First-principles data

pyrochlore Ru2Lu2O7 by r²SCAN+U => incompressibility 215 GPa